First-principles data

DFT-r2SCAN predicts that the In₄Mg₄Sr₃ (0 0 1) surface [#71] (outermost layer 2 Mg, subsurface In and, on the other side, outermost layer Sr, subsurface SrIn₂) has an average surface energy of 0.73 J/m^2 and a mean direction-averaged surface stress (tensile positive) of 0.4 N/m.

DFT-r2SCAN gives the (0001) surface of La10Si8O3 [P6/mmm] (ending in La7O3 over La3Si8 and, on the other side, ending in La3Si8 over La7O3) an average surface energy of 1.18 J/m^2 and a mean direction-averaged surface stress (tensile positive) of 0.5 N/m.

DFT-r2SCAN predicts that the (100) surface of Y5Cu3 [P4/mmm] (ending in 2 Cu (out of Y2Cu2) over Y3Cu and, on the other side, ending in 2 Y (out of Y2Cu2) over Y3Cu) has an average surface energy of 1.37 J/m^2 and a mean direction-averaged surface stress (tensile positive) of 0.5 N/m.

DFT-r2SCAN predicts that the (0001) surface of SrCo2Al9 [P6/mmm] (ending in SrCo2Al3 over 6 Al and, on the other side, ending in 6 Al over SrCo2Al3) has an average surface energy of 1.54 J/m^2 and a mean direction-averaged surface stress (tensile positive) of 1.4 N/m.

DFT-r2SCAN gives the Fe₁₇Y₂C₃ (011̄2) surface [#166] (outermost layer 3 Fe, subsurface 2 Fe and, on the other side, outermost layer Fe₃C, subsurface 3 Fe) an average surface energy of 2.33 J/m^2 and a mean direction-averaged surface stress (tensile positive) of 0.9 N/m.

DFT-r2SCAN predicts that the GaIr₂LaCa (0 1 1) surface [#44] (outermost layer half a plane of Ga, subsurface Ir and Ca and, on the other side, outermost layer half a plane of Ga, subsurface Ir and La) has an average surface energy of 1.16 J/m^2 and a mean direction-averaged surface stress (tensile positive) of 0.5 N/m.

r2SCAN+rVV10 gives the (100) surface of La3GaO [Pm-3m] (ending in LaGa over La2O and, on the other side, ending in La2O over LaGa) an average surface energy of 1.01 J/m^2 and a mean direction-averaged surface stress (tensile positive) of 1.2 N/m.

DFT-r2SCAN gives the Cu₃Ag₄F₁₀ (0 0 1) surface [#139] (outermost layer AgF, subsurface CuF₂ and AgF and, on the other side, outermost layer CuF₂, subsurface Ag) an average surface energy of 0.50 J/m^2 and a mean direction-averaged surface stress (tensile positive) of 1.5 N/m.

DFT-r2SCAN gives the Mo₂SbS₂ (1 0 0) surface [#11] (outermost layer Mo, subsurface S and, on the other side, outermost layer S, subsurface Mo) an average surface energy of 0.98 J/m^2 and a mean direction-averaged surface stress (tensile positive) of 0.1 N/m.

DFT-r2SCAN predicts that the InPt₂Sr₂ (0 0 1) surface [#15] (outermost layer In, subsurface Sr and, on the other side, outermost layer Sr, subsurface 2 Pt) has an average surface energy of 0.93 J/m^2 and a mean direction-averaged surface stress (tensile positive) of 1.1 N/m.

DFT-r2SCAN predicts that the VKP₂S₇ (0 2 1) surface [#5] (outermost layer S, subsurface S and V and, on the other side, outermost layer S, subsurface S and P) has an average surface energy of 0.24 J/m^2, an energy separation of unfilled surface states below the conduction-band bottom of 0.42 eV and a mean direction-averaged surface stress (tensile positive) of 0.1 N/m.

DFT-r2SCAN gives the Pd₅As (1 1 1̄) surface [#12] (outermost layer 2 Pd, subsurface Pd and, on the other side, outermost layer Pd, subsurface Pd and Pd) an average surface energy of 1.50 J/m^2 and a mean direction-averaged surface stress (tensile positive) of 1.6 N/m.

DFT-r2SCAN gives the Ti₃SiC (0 0 1) surface [#63] (outermost layer Ti, subsurface C and, on the other side, outermost layer TiSi, subsurface Ti) an average surface energy of 2.46 J/m^2 and a mean direction-averaged surface stress (tensile positive) of 2.4 N/m.

DFT-r2SCAN gives the ZrSc₄N₅ (0 1 1) surface [#71] (outermost layer half a plane of Sc, subsurface N and Zr and, on the other side, outermost layer half a plane of Sc, subsurface N, Sc, N, Sc, N and Sc) an average surface energy of 2.18 J/m^2 and a mean direction-averaged surface stress (tensile positive) of 1.0 N/m.

DFT-r2SCAN predicts that the Hg (101̄0) surface [#191] (outermost layer Hg, subsurface Hg) has an average surface energy of 0.25 J/m^2 and a mean direction-averaged surface stress (tensile positive) of 0.0 N/m.

DFT-r2SCAN predicts that the MgY₂Ge₂ (0 0 1) surface [#127] (outermost layer 2 Y, subsurface MgGe₂ and, on the other side, outermost layer MgGe₂, subsurface 2 Y) has an average surface energy of 1.73 J/m^2 and a mean direction-averaged surface stress (tensile positive) of 0.3 N/m.